{"compound": "bilayer of α-In2Se3 (fourfold side up) on α-In2Se3 (fourfold side down) midway between AbBcA BaCcB and AbBcA CbAaC stacking", "system": "under a normal load of 1 GPa, stacking sequence read from the bottom, uppercase = anion", "method": "r²SCAN+rVV10", "remark": "not checked against measurements; a layer's own planes slip at some shifts, so it may keep its form only by symmetry", "energy (enthalpy) relative to AbBcA BaCcB stacking [meV per unit cell]": 33.82, "interlayer distance between facing atomic planes [angstrom]": 3.026}